Simulation summary

Calculations on Li2CuMoWO8 (P1) with GGA-PBE yield a conduction-band effective mass of 1.30 m_0.
With PBE+D3(BJ), we obtain for Hf3SeS5 (P31m) a conduction-band effective mass of 0.53 m_0.
With rev-vdW-DF2, we obtain for HfSiTe4 (Cmc2_1) (remark: doubtful) a conduction-band effective mass of 0.33 m_0.
Calculations on Y2ScLuO6 (Cm) with r²SCAN+D3(BJ) yield a conduction-band effective mass of 1.65 m_0.
Calculations on a 2D sheet of 2H-molybdenum(IV) telluride (P6_3/mmc) (3 layers) with DFT-LDA yield a conduction-band effective mass of 0.48 m_0.
Calculations on In2SeS (C2/m) with DFT-LDA yield a conduction-band effective mass of 0.24 m_0.
Calculations on Bi4O4BrCl3 (I4mm) with PBE+D3(BJ) yield a conduction-band effective mass of 0.39 m_0.
Calculations on t-zirconium oxide with GGA-PBE yield a conduction-band effective mass of 0.79 m_0.
Calculations on GaAl3Sb2As2 (Pm) with WC yield a conduction-band effective mass of 0.07 m_0.
With DFT-LDA, we obtain for BeAlGaO4 (P21/m) a conduction-band effective mass of 0.42 m_0.
Calculations on SnGeBi4Te8 (P-1) with DFT-LDA yield a conduction-band effective mass of 0.11 m_0.
With DFT-LDA, we obtain for a 2D sheet of ordered Hf0.8Zr0.2Se2 (C2/m) (2 layers) (remark: doubtful) a conduction-band effective mass of 0.33 m_0.